DFT results

crystal & case & method & remark & result \\
\hline
dimer-reconstructed Si(100)-(2×1) surface with each dimer atom capped by one Cl & etch step (*Ge)(*Si)(*SiCl)SiCl + HCl(g) → (*Ge)(*Si)SiCl2 + *SiHCl (HCl breaking the Si-Si dimer bond; Ge in place of one of the site's Si neighbours), simulation cell with a 1.18 nm² cross-section parallel to the surface & transition-state theory on RPBE//r2SCAN+rVV10 & r2SCAN+rVV10 missed its lab check on barriers; a lower path may exist & log10(rate/s⁻¹) per free site, from the gas at 1 Torr and 25 °C -36.5; log10(rate/s⁻¹) per free site, from the gas at 1 Torr and 250 °C -19.7; log10(rate/s⁻¹) per free site, from the gas at 1 Torr and 600 °C -10.7 \\
Si–C bond cleavage by aqueous HF$_{2}$⁻ in the low-k organosilicate cluster model SiF$_{3}$-CH$_{3}$ & 1 further explicit water, etchant at 1 mol/L, associative path & LC-ωPBE-D3(BJ)/SMD//B3LYP-D4 & this method missed its lab check; B3LYP-D4 and ωB97M-V disagree, so the saddle may be misplaced; with so few waters the separated reactants lie too high, so the etchant seems too reactive & ΔG‡(25 °C, largest rise from reactants or any earlier minimum) 132.1 kJ/mol; log10(k$_{Eyring}$/s⁻¹) per bond at 25 °C with 1 mol/L etchant -10.3 \\
the gas-phase reaction [Ag(OEt)]2 → 2 Ag(OEt) & - & CCSD(T)//PBE0-D3(BJ) & not checked against measurements & enthalpy of dissociation at 298 K 181.0 kJ/mol \\
hydrogen interstitial defect in amorphous In-Ga-Zn oxide of metal composition In:Ga:Zn = 4:2:3 & simulation cell of 168 atoms, sample ID 2 & HSE06 (relaxed in HSE06) + transition-state theory with r2SCAN prefactors & a learned potential made the glass; the activation energy is too high, to judge by measurements & log10 diffusion coefficient (cm²/s) of the defect with charge +1 at T = 100 °C -20.8; log10 diffusion coefficient (cm²/s) of the defect with charge +1 at T = 200 °C -16.5; log10 diffusion coefficient (cm²/s) of the defect with charge +1 at T = 300 °C -13.8; log10 diffusion coefficient (cm²/s) of the defect with charge +1 at T = 400 °C -11.8 \\
pristine (100) surface of TiN & inhibitor layer of 1-hexyne (bound by BuCCH → C6H9* + ½ H2), cell footprint 1.78 nm² & r2SCAN+rVV10 & this method missed its lab check on layers' densities and losses; its electronic state is in doubt; the full layer is unfavourable at 200 °C and 100 Pa & ΔE per molecule added, θ = 5 → 5.6 nm⁻² -0.67 eV; ΔE per molecule added, θ = 5.6 → 6.2 nm⁻² 0.21 eV \\
bare Ru(0001) versus methylated amorphous SiO2 (a model of SiOCH), with 2.8 Si-CH3 and 1.4 OH per nm² & initial uptake of bis(acetylacetonato)dicarbonylruthenium with no inhibitor, precursor at 10 Pa & transition-state theory on optB88-vdW//r2SCAN+rVV10 (no better than guessing on published processes) & r2SCAN+rVV10 missed its lab check on sticking probabilities; first steps on ideal surfaces, not a film's selectivity; one patch of a glass that a learned potential made; the limits are for a further step that takes 1 s or no time; the slab may have a lower form; this approach missed its lab check on selectivity; uptake on Ru(0001) may be too high & lower limit of log_10[R$_{uptake}$(Ru(0001))/R$_{uptake}$(SiOCH)] at 150 °C 6.4; upper limit of log10(R_Ru(0001)/R_SiOCH) for uptake at 150 °C 9.2 \\
amorphous InGaZnO_x (In/Ga/Zn molar ratio 2/1/2) & Zn atom (bonded to 4 O at 1.90 to 2.08 Å) (the lower in coupling of 2 such), quenched sample no. 4, free of defects & r²SCAN & such values missed their lab check; a learned potential made the glass; the sign means little, as η is near 1 & ⁶⁷Zn quadrupolar coupling constant C_Q -24.9 MHz; quadrupolar asymmetry parameter η$_{Q}$ 0.98 \\
amorphous InGaZnO_x (In/Ga/Zn molar ratio 1/1/4) & In atom (bonded to 6 O; 3.44 Å from the defect) at interstitial H (charge +1; as a hydroxyl; nearest metals Zn at 2.4 Å, Zn at 2.4 Å, Zn at 2.5 Å, Zn at 2.7 Å and Zn at 2.8 Å) & LAK on r2SCAN geometries & such values missed their lab check, which had only other elements; a learned potential made the glass & nuclear quadrupole interaction constant C_Q(¹¹⁵In) 153 MHz \\